* Cu₂In₂SSe₃ (space group #1): PET-OMat-S+D3(BJ) (machine-learned potential) (remark: without LO-TO splitting) highest phonon wavenumber at q = 0 (without LO–TO splitting) 298 cm^-1
* SrPb₂SnTe₃S (space group #6), +1% uniaxial deformation along [100]: PBEsol theoretical Eg 0.68 eV
* CO₂ (carbon dioxide) (space group #167): HSE06+D3 theoretical Eg 8.38 eV
* Ni₂Cu₃Pt₃Al₂ (space group #6): r2SCAN average volume per atom 13.2 Å3/atom
* HfTiAsSb (space group P63mc): r2SCAN density of electronic states g(E) within roughly 0.4 eV on either side of the Fermi level 0.636 states/eV per atom
* K₂N₂Cl (space group #12), +2.25% strain along [100], no Poisson relaxation: PBEsol theoretical Eg 0.00 eV
* Fe₇InN₂ (space group #225), (001) in-plane biaxial strain of -0.75%: HSE06 total magnetic moment per atom 1.81 μB per atom
* Bi₃SbSe₂Te₄ (space group #6), (010) in-plane biaxial strain of -2%: rev-vdW-DF2 average volume per atom 31.5 Å3/atom